Calculated properties

crystal	system	theory	remark	shortest Sn–O separation, defect charge +3 [angstrom]	tin displacement from the lattice site in the +3 charge state [angstrom]
ferroelectric LiTaO3	point defect Sn_Ta	r²SCAN	this charge state isn't settled	1.94	0.31